Computed values

Compound  Space group  Functional  Volume [Å³ per atom]
HfTi2Ni2Pd2As4  Pm  DFT-r2SCAN  16.0
Sc<sub>8</sub>PSe<sub>4</sub>S<sub>3</sub>  R-3m, no. 166  DFT-r2SCAN  19.2